Calculated properties

According to r2SCAN+rVV10, chromium-doped wurtzite GaN (8.33% of cation sites) (stress-free, one quasi-random Ga44Cr4N48 cell) (remark: the gap is narrow, which makes responses unsure) has an effective frequency of polar phonons polarized perpendicular to c of 546 cm-1 and an effective frequency of polar phonons polarized along c of 517 cm-1.

According to r2SCAN+rVV10, tetragonal La:HfO2 (space group P42/nmc) with 12.5% La on the cation sublattice, 3.12% compensating vacancies on the O sublattice and sequential dopant filling of adjacent cation layers perpendicular to the polar phase's c axis (stress-free, Hf28La4O62 cell) (remark: the tetragonal cell is distorted, and is tetragonal only on average; the cell is held, and may deform if free; the atoms moved further after the cell was relaxed, which leaves some stress) has an effective polar-mode frequency of 211 cm-1.

According to r2SCAN+rVV10, Hf0.5Zr0.5O2, tetragonal, S.G. P42/nmc, cation sites 6.25% Ba and 12.5% Nb (stress-free, one quasi-random Hf13Zr13Nb4Ba2O64 cell) (remark: the tetragonal cell is distorted, and is tetragonal only on average; the cell is held, and may deform if free) has an effective polar-mode frequency of 224 cm-1.

At the r2SCAN+rVV10 level, chromium-doped wurtzite GaN (4.17% of cation sites) (stress-free, one quasi-random Ga46Cr2N48 cell) (remark: the gap is narrow, which makes responses unsure) shows an effective frequency of polar phonons polarized perpendicular to c of 552 cm-1 and an effective frequency of polar phonons polarized along c of 531 cm-1.

At the r2SCAN+rVV10 level, tetragonal P42/nmc Hf0.75Zr0.25O2 with Gd substituting 12.5% of the cation sites and charge-compensating vacancies on 3.12% of the O sites (stress-free, one quasi-random Hf21Zr7Gd4O62 cell) (remark: the cell is held, and may deform if free; nearer to cubic than to tetragonal) shows an effective polar-mode frequency of 230 cm-1.